First-principles data

crystal	symmetry	method	volume [Å³/atom]
ordered Se4I0.5Br0.5	P1, triclinic	r2SCAN+rVV10	29
SnS2	P63mc, hexagonal	PBE	28